Simulation summary

When the (110) surface of PtAl2 in the fluorite structure after adsorption of one Cl atom per simulation cell (148 Å² surface cell) is calculated with r2SCAN meta-GGA, the mean Al-Cl bond length between added atoms and substrate is 2.33 Å.
When fcc Al(111) with 3.6 Cl atoms per nm², deposited at random and annealed (mean of 2 samples, 111 Å² surface cell) is calculated with r2SCAN meta-GGA, the mean Al-Cl bond length between added atoms and substrate is 2.20 Å.
When Cl adatom on CsCl-type RuAl(110), one per surface cell (101 Å² surface cell) is calculated with r2SCAN meta-GGA, the mean Al-Cl bond length between added atoms and substrate is 2.43 Å and the mean Ru-Cl bond length between added atoms and substrate is 2.46 Å.
We ran r2SCAN meta-GGA on D513 Cu2Al3(11-20) with one adsorbed Cl atom per cell (142 Å² surface cell) and found that its mean Al-Cl bond length between added atoms and substrate is 2.38 Å.
When Al-terminated CsCl-type NiAl(100) with 3.8 Cl atoms per nm², deposited at random and annealed (mean of 2 samples, 131 Å² surface cell) is calculated with r2SCAN meta-GGA, the mean Al-Cl bond length between added atoms and substrate is 2.34 Å.
When CsCl-type RhAl(110) surface with an annealed, randomly deposited Cl coverage of 4.0 nm⁻² (mean of 2 samples, 100 Å² surface cell) is calculated with r2SCAN meta-GGA, the mean Al-Cl bond length between added atoms and substrate is 2.30 Å and the mean Rh-Cl bond length between added atoms and substrate is 2.63 Å.